Formula & Space group & Case & Functional & Remark & Result \\
\hline
a-InGaZnO (In:Ga:Zn = 3:2:1) & - & O atom (bonded to 3 In and 1 Zn; 3.30 Å from the defect) at an O vacancy (charge 0; the missing O was bonded to 2 In and 2 Ga; nearest metals In at 1.9 Å, Ga at 2.2 Å, In at 2.3 Å, Ga at 2.4 Å and In at 2.9 Å) & r2SCAN meta-GGA & not checked against measurements; a learned potential made the glass; with the core hole its sign may differ & O 1s binding energy shift without final-state effects, relative to the O average in the defect-free film 0.04 eV; O 1s binding energy shift without final-state effects, relative to the same atom in the absence of the defect -0.11 eV \\
H-occupied O vacancy in amorphous In-Zn oxide with In:Zn = 2:1 & - & mean over sites, Fermi level at the conduction band minimum, against ½O2 and ½H2 & DD-PBE0 & a learned potential made the glass; not checked against measurements; some of its traps are shallow in r2SCAN, and may ionise in a larger cell & formation energy in charge state -1 4.32 eV \\
amorphous In-Ga-Zn oxide (In:Ga:Zn = 2:1:1) & - & In atom (bonded to 5 O at 2.06 to 2.35 Å), defect-free, quenched sample 4 & LAK on r2SCAN geometries & such values missed their lab check, which had only other elements; a learned potential made the glass & nuclear quadrupole interaction constant C_Q(¹¹⁵In) -283 MHz \\
reaction AlCpI2* → AlCpI* + I* on Al-terminated Al3Ta(110) & - & - & harmonic transition-state theory on r2SCAN+rVV10//rev-vdW-DF2 & the same calculation in rev-vdW-DF2 missed its lab check on barriers & log10 of the forward rate constant in s⁻¹ at 200 °C 9.7; log10 of the forward rate constant in s⁻¹ at 300 °C 10.2; log10 of the forward rate constant in s⁻¹ at 400 °C 10.5; log10(k$_{rev}$/s⁻¹) at 300 °C, per site at unit coverages 12.4; log10 of the reactive sticking probability at 300 °C 0.0 \\
Ti(HN(CH$_{3}$)$_{2}$)(NH) on N/Ti-terminated TiN(100) & - & - & optB88-vdW//rev-vdW-DF2 & the same calculation in rev-vdW-DF2 missed its lab check & ΔE$_{form}$ (ref. Ti(s), CH$_{4}$(g), NH$_{3}$(g), H$_{2}$(g)) 0.87 eV \\
the reaction HCO* → CO* + H* on Si-terminated NbSi2(10-12) & - & - & RPBE//rev-vdW-DF2 & not checked against measurements & reaction energy relative to isolated adsorbed species, without coadsorbate interactions -0.54 eV \\
a-SiO$_{2}$ with a free-OH surface coverage of 1.4 groups/nm² & - & etch step (*O)3SiF + HF(g) + HF(g) → (*O)2SiF2 + *OH + HF(g) (HF breaking the Si-O back bond, with a second HF as the proton's relay), at the Si that starts bonded to F at 1.58, O at 1.63, O at 1.63 and O at 1.65 Å, whose 1.65 Å bond breaks, 1.45 nm² cell & r2SCAN+rVV10 & one patch of a glass that a learned potential made; one site of one small amorphous model; other bonds change too; the surface is metastable, as it has a lower form & zero-point vibrational energy (ZPVE) contribution to the transition state energy relative to isolated reactants 0.08 eV; zero-point contribution to ΔE$_{rxn}$ from separated reactants to separated products 0.12 eV \\
the reaction SiH3OC(CH3)(CHC(CH3)(O))* → acac* + SiH3* on Si-terminated CoSi2(111) & - & acac: acetylacetonate & harmonic transition-state theory on r2SCAN+rVV10//rev-vdW-DF2 & the same calculation in rev-vdW-DF2 missed its lab check on barriers & log10(k$_{rev}$/s⁻¹) at 300 °C, per site at unit coverages -0.7; log10 of the reactive sticking probability at 300 °C -0.5 \\
unsupported 4-cation-layer (100) slab cleaved from ferroelectric o-HfO$_{2}$ (Pca21) & - & polar axis c, with 2 × (O replaced by 2 F) on each face per 25 Å² cell & r2SCAN+rVV10 & not checked against measurements & effective co-ordination number of cation layer 1, counting inwards from each face and averaging the two 6.6; effective co-ordination number of cation layer 2, counting inwards from each face and averaging the two 6.9 \\
zinc-blende GeSi & F-43m & Bi on Si's site, ordered model, charge +1, no free-carrier scattering, 1e20 defects/cm³, 300 K, relaxation-time approximation & PBEsol (partly with r2SCAN force constants) + T-matrix and Boltzmann transport & the same calculation in r2SCAN missed its lab check on dopants that give free carriers; from a small supercell, whose images affect the defect strongly; the real, disordered material conducts heat much less well & phonon frequency at 50% thermal conductivity accumulation 2.3 THz; Λ$_{ph}$ at 50% cumulative κ$_{ph}$ 110 nm \\
the aqueous equilibrium [InF(H2O)5]²⁺ ⇌ [InF(OH)(H2O)4]⁺ + H⁺ & - & - & r2SCAN-D4/SMD//B3LYP-D4 with 12 explicit outer waters & the same calculation in ωB97M-V/SMD missed its lab check; the method's mean absolute error on like measurements is 2.6 log units & −log₁₀ K$_{a}$ (T = 25 °C) 2.4 \\
a-InGaZnO$_{4}$ (cooling rate 3 K/ps) & - & Zn atom (bonded to 4 O; 3.74 Å from the defect) at an O vacancy holding two H (charge +2; as one H on metal and a hydroxyl; the missing O was bonded to 2 In, 1 Ga and 1 Zn; nearest metals Ga at 1.9 Å, Zn at 2.1 Å, In at 2.3 Å, In at 2.5 Å and Zn at 3.3 Å) & r2SCAN meta-GGA & not checked against measurements; a learned potential made the glass; without the cell's charged background, about 0.2 eV higher per unit of positive charge; with the core hole its sign may differ & Zn 1s binding energy shift without final-state effects, relative to the Zn average in the defect-free film 0.10 eV; Zn 1s binding energy shift without final-state effects, relative to the same atom in the absence of the defect 0.00 eV \\
initially bare NiAl(110), after adsorbing 4.3 H per nm² & - & 0.92 nm² cell & r2SCAN+rVV10 & - & pre-modification mean Bader charge of surface Ni that becomes bonded to 1 added H -1.81 e; mean Bader charge of surface Ni bonded to 1 added H, after modification -1.57 e; d$_{bb}$(Ni–Al), mean over intact back bonds, before modification, surface Ni bonded to 1 added H 2.448 Å; final mean length of surviving Ni–Al back bonds at surface Ni coordinated by 1 added H 2.462 Å \\
Ga-Zn-O in the amorphous phase (Ga:Zn at. ratio 1:1) & - & Zn atom (bonded to 4 O; 3.25 Å from the defect) at interstitial H (charge -1; as H on metal; nearest metals Zn at 1.7 Å, Zn at 1.9 Å, Ga at 2.4 Å, Ga at 3.2 Å and Zn at 3.3 Å) & LAK on r2SCAN geometries & such values missed their lab check; a learned potential made the glass; usually not the lowest form at this charge & C_Q(⁶⁷Zn) -14.5 MHz \\
gadolinium substituted on the hafnium site at the 180° domain wall on (100) in ferroelectric Pca2_1 HfO$_{2}$ & - & with the tetragonal pattern reversed and the polar layers in register, charge -1, defect at (0, 0, 0) of the non-polar parent's cell, one defect per 51 Å² of wall, wall moving with oxygen crossing the cation plane & LDA on r2SCAN+rVV10 geometries & not checked against measurements; uncorrected for its images' field, which can attract the wall & activation energy for the domain wall to step through the defect (easier direction) 0.030 eV; E$_{a}$ for the wall step through the defect, harder direction 0.221 eV; highest overall energy barrier for domain-wall motion past the defect in the easier direction 0.355 eV; E$_{a}$ for domain-wall motion past the defect (overall, hard direction) 0.362 eV \\
beta-Ga2O3 & C2/m & Co on Ga's site, in its lowest form at each charge & HSE06 hybrid DFT & not checked against measurements & relaxation volume at charge -1, Fermi level at the top of the valence band 3.9 Å³; relaxation volume in charge state -1 with the Fermi level at the conduction band minimum -3.5 Å³ \\
Hf$_{2}$Si & I4/mcm & $\mathrm{Hf_{i}}$ defect & DFT (PBEsol) & not checked against measurements & defect formation energy (effective), E$_{f}$^eff, for the on-stoichiometry crystal at 300 °C 7.00 eV \\
isolated H⁰–Ir⁰ atom pair & - & lowest electronic state found, classical scattering by the repulsive part of the potential, H striking Ir at rest, by laboratory energy & scalar-relativistic r2SCAN & not checked against measurements & −(1/N)(dE/dx)_n at E = 101 eV 1.22 eV Å²; −(1/N)(dE/dx)_n at E = 302 eV 1.85 eV Å²; −(1/N)(dE/dx)_n at E = 1005 eV 2.41 eV Å²; −(1/N)(dE/dx)_n at E = 3016 eV 2.67 eV Å² \\
rutile cell of 8 TiO$_{2}$ formula units in which germanium replaces 1 of the titanium atoms & - & (001) film at 0% biaxial strain, space group C2/m, the ideal rutile cell's axes a ≤ b & DFT-LDA & the same calculation in PBEsol on the r2SCAN+rVV10 structure missed its lab check & ε$_{∞}$,aa 6.93; ion-clamped dielectric constant along b 6.93; cc component of the high-frequency dielectric tensor ε$_{∞}$ 8.23 \\
monoclinic (P21/c) HfO2 with Ce on 9.38% of the cation sites & - & stress-free, one quasi-random Hf29Ce3O64 cell & r2SCAN+rVV10 & - & ECN(Ce) 6.7; average bond length of Ce 2.248 Å; ECN(Hf) 6.7; average bond length of Hf 2.131 Å; ECN(O) 3.4; average bond length of O 2.140 Å \\
aqueous cleavage of the Si-O bond of Si(CH3)(OH)2-OSiH3 (a cluster model of a low-k organosilicate) by water (helped by NH4⁺) & - & 3 further explicit waters, etchant at 1 mol/L, associative path & ωB97M-V/SMD//B3LYP-D4 & this method missed its lab check & ΔG of the reactant complex vs. separated reactants (25 °C) 20.3 kJ mol⁻¹; first transition-state Gibbs energy referenced to infinitely separated reactants (silicon–oxygen bond formation and 2 hydrogen transfers, 25 °C) 113.6 kJ mol⁻¹; G(adduct intermediate) − G(separated reactants) at 25 °C 110.4 kJ mol⁻¹; free energy of the second transition state (Si–O bond breaking and 2 hydrogen transfers) with respect to the isolated reactants at 25 °C 111.2 kJ mol⁻¹; Gibbs energy ΔG of the post-reactive complex relative to the reactants at infinite separation (25 °C) 36.4 kJ mol⁻¹ \\
a-InGaZnO (In:Ga:Zn = 1:2:1) & - & O atom (bonded to 2 In and 2 Ga; 3.13 Å from the defect) at an O vacancy holding one H (charge -1; as H on metal; the missing O was bonded to 2 In and 1 Ga; nearest metals Ga at 1.6 Å, In at 1.9 Å, In at 2.3 Å, In at 3.2 Å and Zn at 3.3 Å) & r2SCAN meta-GGA & such values missed their lab check; a learned potential made the glass; metals trap two of the electrons, and in HSE06 such forms are almost never as stable as charge +1; the sign means little, as η is near 1 & ¹⁷O quadrupolar coupling constant C_Q -1.56 MHz; quadrupolar asymmetry parameter η$_{Q}$ 0.99 \\
gas-phase reaction CuCp(NCMe) → CuCp + MeCN & - & NCMe: acetonitrile & a collision-limit estimate on r2SCAN-D4//PBE0-D3(BJ) & not checked against measurements & log10 of an upper bound on the high-pressure rate constant in s⁻¹ at 200 °C -3.2; log10 of an upper bound on the high-pressure rate constant in s⁻¹ at 300 °C 0.5; log10 of an upper bound on the high-pressure rate constant in s⁻¹ at 400 °C 3.1 \\
gas-phase reaction Sc(NHMe)3 → ScH(NHMe)2 + HN=CH2 & - & - & transition-state theory on ωB97M(2)//PBE0-D3(BJ) & not checked against measurements; the saddle lies below the separated products & log10 of the high-pressure-limit rate constant in s⁻¹ at 200 °C -5.1; log10 of the high-pressure-limit rate constant in s⁻¹ at 300 °C -1.0; log10 of the high-pressure-limit rate constant in s⁻¹ at 400 °C 1.8 \\
Ru(0001) with one hcp-bound O atom per four top-layer Ru atoms (2×2 periodicity) & - & surface Ru atom (bonded to 9 Ru, and to O and C of the adsorbate; 1.2 Å below the adsorbate-free surface's top heavy atom; one of 3 alike) beside intact adsorbed tricarbonyl(2,3-dimethylbutadiene)ruthenium, coverage 0.99 per nm² & r2SCAN on r2SCAN+rVV10 geometries & at best metastable, as a reacted form is lower & Ru Bader charge (ground state) 0.19 e; net Bader charge of the core-ionized ruthenium atom, core-hole charge included -0.12 e \\
WAl$_{5}$ & P6$_{3}$22 & (0001) surface plane, outer planes as cut: Al3/Al2W/Al3/Al2W at depths of 0.0/2.2/4.4/6.6 Å & RPBE//rev-vdW-DF2 & not checked against measurements & E$_{vac}$ − E$_{F}$ 4.25 eV \\
non-crystalline Al$_{2}$O$_{3}$ carrying 7.2 OH per nm² of surface & - & C atom (bonded to O and Co; one of 2 alike) of intact adsorbed CoCp(CO)2, coverage 0.90 per nm² & PBEsol ΔSCF on r2SCAN+rVV10 geometries & its lab check passed, but had no case like this; one small patch, and a learned potential made the glass; the surface is metastable, as it has a lower form & E$_{B}$(C 1s) (adsorbate-free surface E$_{vac}$ = 0, calibrated to one experimental line) 292.90 eV \\
crystalline germanium (Fd-3m) with 8.1×10²⁰ cm⁻³ of arsenic impurities occupying 1.85% of the lattice sites & - & periodic array of neutral dopants, at the undoped r2SCAN lattice, no spin-orbit coupling, conduction band edge taken at L & HSE06 on r2SCAN geometries & this method missed its lab check; the sampled k-points may miss some valleys & electron conductivity effective mass 0.179 mₑ; unscreened free-carrier plasma energy 2.50 eV \\
surface-fluorinated bixbyite Y$_{2}$O$_{3}$(111) (F coverage: 3.1 atoms/nm²) & - & reaction Y* + 3 F* + 3 Sn(acac)2(g) → Y vacancy + Y(acac)3(g) + 3 SnF(acac)(g) at a top Y atom (originally bonded to 3 O and 3 F), 1.94 nm² cell & HSE06-D3(BJ)//r2SCAN+rVV10 & r2SCAN+rVV10 missed its lab check on which materials etch & ΔE$_{overall}$ per atom removed 6.41 eV \\
gas-phase negative ion formation via e⁻ + CHBr → CBr⁻ + H & - & - & ωB97M-V//ωB97X-D3(BJ) & not checked against measurements; a ground state's spin is unsure & thermochemical threshold E$_{th}$(0 K) 1.99 eV \\
bare Mo(110) versus α-cristobalite SiO2(101) with 4.9 NH2 per nm² & - & initial uptake of MoCl5 after the inhibitor (dimethylamino)trimethylsilane (100 Pa; a full layer wherever it stays), precursor at 10 Pa & transition-state theory on optB88-vdW//r2SCAN+rVV10 (no better than guessing on published processes) & r2SCAN+rVV10 missed its lab check on sticking probabilities; first steps on ideal surfaces, not a film's selectivity; the slab has a lower form; this approach missed its lab check on selectivity; uptake on Mo(110) may be too high & log10 of the uptake rate on Mo(110) over that on aminated cristobalite (250 °C) 0.0; log10 of the uptake rate on Mo(110) over that on aminated cristobalite (400 °C) 0.0; log10 of the uptake rate on Mo(110) over that on aminated cristobalite (550 °C) 0.1 \\
gas-phase ion-pair formation e⁻ + Mo(NtBu)2(NMe2)2 → Mo(NtBu)2(NMe2)⁺ + NMe2⁻ + e⁻ & - & - & ωB97M-V//ωB97X-D3(BJ) & not checked against measurements & thermochemical threshold E$_{th}$(0 K) 9.10 eV \\